Simulation summary

At the DFT (LDA) level, Li2CaMg3Au6 in Cmmm, no. 65 (remark: doubtful: it includes the strain energy of another functional's geometry) shows a ΔE_mix vs. P4/mmm CaMgAu2 and P4/mmm LiMgAu2 of 42.97 meV/atom. At the OFR2 level, LiCa2Mg3Au6 in Cmmm, no. 65 (remark: doubtful: the cell and its end members may not have kept one structure) shows a ΔE_mix vs. P4/mmm CaMgAu2 and P4/mmm LiMgAu2 of 19.56 meV/atom.